DFT results

r²SCAN+rVV10 gives CsNaLa2O4 (No. 26) a shear modulus of 23.9 GPa and an E of 60.1 GPa.
r2SCAN predicts that HfCuGe (I4/mmm) has a shear modulus of 87 GPa and an E of 218 GPa.
r2SCAN predicts that Pd3CuSn8 (No. 221) has a shear modulus of 20 GPa and an E of 55 GPa.
r²SCAN+rVV10 gives Ra2CdAs2 (No. 62) a shear modulus of 19 GPa and an E of 48 GPa.
r2SCAN gives LaNi4B (No. 191) a shear modulus of 71 GPa and an E of 185 GPa.
r2SCAN predicts that high-temperature monoclinic BiPO4 has a shear modulus of 37 GPa and an E of 92 GPa.
r²SCAN+rVV10 predicts that Ba2AuN (No. 166) has a shear modulus of 19 GPa and an E of 49 GPa.
r2SCAN gives Gd2AgAu2 (I4mm) a shear modulus of 30 GPa and an E of 80 GPa.